Task: estimate the HSE06@PBE result for N substituting for O (N_O) (site 2 of 6) in Hf3ZrO8 (Pmm2) (substitution level 1/16).
Answer: calculated maximum gap around the Fermi energy 3.312 eV, calculated occupied-unoccupied gap 1.591 eV, M_tot per cell 1 μB and largest atomic spin magnetic moment 0.225 μB